First-principles data

Q: What does LDA+SOC give for the Cs-K-In compound CsKIn₃ (I4/mmm) (remark: doubtful: the cell and its end members may not have kept one structure)?
A: The ΔE_mix vs. I4/mmm Cs₂In₃ and I4/mmm K₂In₃ is 14.63 meV atom⁻¹.

Task: estimate the r2SCAN meta-GGA result for CsK3In6 (I4mm) (remark: doubtful: it includes the strain energy of another functional's geometry).
Answer: ΔE_mix vs. I4/mmm Cs₂In₃ and I4/mmm K₂In₃ 8.224 meV atom⁻¹